{"compound": "PdCo", "space_group": "Pnma, no. 62", "lab value": "Pd0.5Co0.5 (alloy): band gap = 0 eV (metallic, no gap)", "method": "r²SCAN", "calculated band gap [eV]": 0.0}
{"compound": "Sc2Ti3N4", "space_group": "P-3m1", "system": "+1% biaxial strain in the (0001) plane", "method": "SCAN", "calculated band gap [eV]": 0.0}